monoclinic HfO2 (-111) surface after fluorination (18.3 × 10¹⁴ F atoms/cm²), C atom (bonded to H, N and C; one of 2 alike) of intact adsorbed pyridine, coverage 0.76 per nm² | HSE06 ΔSCF on r2SCAN+rVV10 geometries (remark: its lab check passed, but had no case like this; the surface is metastable, as it has a lower form; a bond of the surface opens) | core-level C 1s binding energy (from the vacuum level of the adsorbate-free surface, calibrated to one measured line): 292.26 eV